Within transition-state theory on optB88-vdW//r²SCAN+rVV10, the reaction [C5H9O2]* + Mo(CO)6 → [C5H9O2]Mo(CO)5* + CO at a full inhibitor layer of pivalic acid (bound by tBuCOOH + OH* → C5H9O2* + H2O; 2.8 per nm²) on amorphous SiO2 with 4.1 OH/nm² (1.45 nm² supercell, gas pressure 10 Pa) (remark: not checked against measurements; one patch of a glass that a learned potential made; the slab has a lower form; with estimated vibrations) is found to have a log10 of the site-normalised net rate (s⁻¹) at 150 °C, parallel reactions not considered of -7.9, a log10 of the site-normalised net rate (s⁻¹) at 250 °C, parallel reactions not considered of -6.4 and a log10 of the site-normalised net rate (s⁻¹) at 350 °C, parallel reactions not considered of -5.3.
Within transition-state theory on r²SCAN+rVV10, the reaction Mo(CO)5* + H2 → Mo(CO)5(H2) (which leaves the surface) on amorphous Si3N4 with 4.3 NH2 and 4.3 NH per nm², carrying the product of Mo(CO)6 → Mo(CO)5* + CO (1.16 nm² cell, gas at 10 Pa) (remark: not checked against measurements; its edge-sharing tetrahedra may be unusually reactive; one patch of a glass that a learned potential made; the slab has a lower form) is found to have a log10 of the site-normalised net rate (s⁻¹) at 150 °C, parallel reactions not considered of -7.5, a log10 of the site-normalised net rate (s⁻¹) at 250 °C, parallel reactions not considered of -5.4, a log10 of the site-normalised net rate (s⁻¹) at 350 °C, parallel reactions not considered of -3.9 and a log10 of the site-normalised net rate (s⁻¹) at 450 °C, parallel reactions not considered of -2.8.